Calculated properties

Formula & Symmetry & System & Functional & Remark & Result \\
\hline
MoO2Cl2* dissociation to MoO2Cl* + Cl* on NH/Mo(110) with 7.1 NH species/nm² & - & surface cell area 1.12 nm² & rev-vdW-DF2 & this method missed its lab check on clean surfaces' barriers; the layer has a lower arrangement that the search missed; the layer rearranges into a higher form than its reference, and a lower one may exist; the search may have missed a lower arrangement of the layer & energy of the transition state relative to the gas-phase reactant -4.16 eV; energy of the transition state less that on the clean surface, both relative to the gas 0.33 eV \\
Pt & No. 225 & Cl interstitial (Cl_{i}), preferred site, Cl with 4 Pt nearest neighbors, HCl as Cl source and H2 as by-product & PBEsol on rescaled r2SCAN geometries & not checked against measurements; run without spin, though r2SCAN would give the crystal moments; the small cell strains the interstitial, raising its energy & solution energy (without zero-point energy) 6.36 eV; solution energy (with zero-point energy from r2SCAN) 6.39 eV \\